Computed values

trigonal BaLaZn3In (P3m1) by HSE03 → calculated band gap 0.00 eV
MoN2 (P63/mmc), +0.8% uniaxial strain along [1-100] by DFT (PBEsol) → volume 9.3 Å³ per atom
orthorhombic Ag2GeSiS4 (Fmm2) by SCAN → formation energy -0.40 eV per atom
Mg2Si2As3P (C2) by SCAN+rVV10 → hole mass (harmonic mean over directions) 0.289 m_e